compound & symmetry & system & theory & result \\
\hline
Nb2Co3Al & P4/mmm & +1.5% biaxial strain in the (110) plane & PBEsol & density of states within about 0.2 eV of the Fermi energy 0.889 states/eV per atom; elastic strain energy 4.519 meV/atom; avg. in-plane stress (+ = tension) 3.731 GPa \\
HfZr$_2$S$_3$Te$_3$ & Cm & -1.2% biaxial strain in the (001) plane & LDA & density of states within about 0.2 eV of the Fermi energy 0.191 states/eV per atom \\